Simulation summary

Q: What does HSE06 give for a neutral Ag vacancy (site 4 of 4) in Ag7Cu2 (space group C2/m) (27-atom cell, Cu-rich) (remark: doubtful: it includes the strain energy of another functional's geometry)?
A: The formation energy is 0.90 eV.

Q: What does LDA give for neutral interstitial C (C_i) in tantalum monophosphide (space group No. 109) (tantalum-rich, 36 atoms/cell) (remark: doubtful: it includes the strain energy of another functional's geometry)?
A: The formation energy is 3.05 eV.

Task: estimate the r2SCAN result for a neutral Ag-on-Ga antisite (site 1 of 3) in Sr3Ag2Ga7 (space group C2/m) (36-atom cell, from the pure elements).
Answer: formation energy 0.41 eV

Task: estimate the MACE-MPA-0 (machine-learned potential) result for a neutral Mg vacancy in MgY2HfO6 (space group R3) (40-atom cell, from the pure elements) (remark: doubtful).
Answer: formation energy 7.78 eV

Q: What does MACE-MPA-0 (machine-learned potential) give for a neutral S vacancy (VS) (site 1 of 10) in NbSn3TiS10 (space group No. 156) (45-atom supercell, referenced to the pure elements) (remark: doubtful: it includes the strain energy of another functional's geometry)?
A: The formation energy is 1.26 eV.

Q: What does PBEsol give for a neutral In vacancy (VIn) (site 5 of 5) in AlIn5PSb5 (space group No. 1) (36-atom supercell, referenced to the pure elements) (remark: doubtful)?
A: The formation energy is 1.81 eV.

Task: estimate the PET-OMat-S (machine-learned potential) result for a neutral Au vacancy (next to 6 Au and 8 Sc) in Sc4Au3Ge (space group R-3m) (32-atom cell, from the pure elements).
Answer: formation energy 2.09 eV

Task: estimate the MS1 result for a neutral Fe vacancy (VFe) in cadmium iron oxide (space group No. 141) (28-atom supercell, referenced to the pure elements).
Answer: formation energy 4.23 eV

Q: What does r2SCAN+D3(BJ) give for a neutral Se vacancy (VSe) (site 3 of 7) in Sn3TaSSe7 (space group No. 6) (24-atom supercell, referenced to the pure elements)?
A: The formation energy is 1.82 eV.

Task: estimate the HSE06 result for a neutral In vacancy (VIn) (site 4 of 6) in In6Ni3Pd (space group No. 156) (30-atom supercell, referenced to the pure elements) (remark: doubtful: it includes the strain energy of another functional's geometry).
Answer: formation energy 1.67 eV

Task: estimate the PET-OMat-S (machine-learned potential) result for a neutral Sn antisite on the Mn site (SnMn) in Sn2Mn2Ba (space group No. 139) (25-atom supercell, referenced to the pure elements).
Answer: formation energy -0.14 eV

Task: estimate the PBEsol result for a neutral Sc vacancy (VSc) (site 1 of 5) in AlSc7N8 (space group No. 10) (32-atom supercell, referenced to the pure elements) (remark: doubtful).
Answer: formation energy 9.53 eV

Q: What does HSE06 give for a neutral Pd vacancy (site 1 of 5) in Pd14AuBi (space group P4/mmm) (32-atom cell, from the pure elements) (remark: doubtful: it includes the strain energy of another functional's geometry)?
A: The formation energy is 1.20 eV.

Task: estimate the HSE06 result for a neutral Zr antisite on the Au site (ZrAu) in GaAuZr4 (space group No. 124) (24-atom supercell, referenced to the pure elements) (remark: doubtful: it includes the strain energy of another functional's geometry).
Answer: formation energy 1.47 eV

Q: What does PBEsol give for a neutral Hf antisite on the Al site (HfAl) in AlMoHf6 (space group No. 12) (32-atom supercell, referenced to the pure elements)?
A: The formation energy is 2.17 eV.

Q: What does BEEF-vdW give for a neutral Au vacancy (VAu) (8-fold site) in Au3BaSi (space group No. 12) (30-atom supercell, referenced to the pure elements) (remark: doubtful: it includes the strain energy of another functional's geometry)?
A: The formation energy is 0.40 eV.